| formula | system | theory | remark | result |
|---|---|---|---|---|
| Si0.5Ge0.5(100)-(2×1), with one H on each dimer atom | recoil ejection of GeH from the surface, kick along the outward normal to the group GeH as a whole, which has 1 Ge-Ge and 2 Ge-Si bonds to the surface and whose Ge lies 1.46 Å below the highest atom, 1.22 nm² cell at 0 K, one trajectory after a recoil of 9.53 eV | r²SCAN molecular dynamics | - | max. displacement in the slab as the GeH group gets clear 0.96 Å |
| Ge(100)-(2×1), with one SH and one H on each dimer, and every SH on the same side of the row | recoil ejection of Ge(SH) from the surface, single trajectory, recoil energy 6.926 eV, whole Ge(SH) group kicked along the outward surface normal, 3 Ge–Ge bonds to the surface, group's Ge atom 2.38 Å below the topmost atom, 1.28 nm² cell, 0 K | r²SCAN molecular dynamics | - | max. displacement in the slab as the Ge(SH) group gets clear 1.56 Å |
| α-quartz SiO2(0001) with 9.7 geminal silanols per nm², then modified (added HCl: 0.7 per nm²) | recoil ejection of HCl from the surface, kick along the outward normal to the group HCl as a whole, which has no covalent bonds to the surface and whose Cl is outermost, 1.44 nm² cell at 0 K, one trajectory after a recoil of 0.4004 eV | r²SCAN molecular dynamics | - | max. displacement in the slab as the HCl group gets clear 1.20 Å |
| clean Si(100)-p(2×2) (buckled dimers) + 0.8 HCl/nm² | recoil ejection of SiCl from the surface, single trajectory, recoil energy 9.184 eV, whole SiCl group kicked along the outward surface normal, 3 Si–Si bonds to the surface, group's Si atom 1.94 Å below the topmost atom, 1.18 nm² cell, 0 K | r²SCAN molecular dynamics | - | max. displacement in the slab as the SiCl group gets clear 1.80 Å |
| β-Si3N4(0001) surface with 6.0 OH/nm² and 6.0 NH/nm² | recoil ejection of NH from the surface, single 11.47 eV recoil event, entire NH fragment knocked perpendicularly away from the surface, initially held by 2 N–Si bonds with its N atom 1.35 Å lower than the highest atom, lateral cell area 1.50 nm², 0 K | r²SCAN molecular dynamics | - | max. displacement in the slab as the NH group gets clear 1.01 Å |
| adsorbate-free monoclinic HfO2(-111) | recoil ejection of Hf from the surface, Hf sitting 0.91 Å below the top atom, 6-fold coordinated to substrate O, one run after a 17.38 eV kick straight out along the normal, lateral cell area 1.31 nm², 0 K | r²SCAN molecular dynamics | - | max. displacement in the slab as the HfO2 group gets clear 0.69 Å |
| (111) surface of copper, initially bare, with 4.6 fluorine atoms added per square nanometer | recoil ejection of CuF from the surface, kick along the outward normal to the group CuF as a whole with ligands that it shared with its neighbours, which has 9 Cu-Cu and 2 F-Cu bonds to the surface and whose Cu lies 1.45 Å below the highest atom, 0.66 nm² cell at 0 K, one trajectory after a recoil of 5.387 eV | r²SCAN molecular dynamics | may be off, as the trajectory didn't conserve energy well | max. displacement in the slab as the CuF group gets clear 0.24 Å |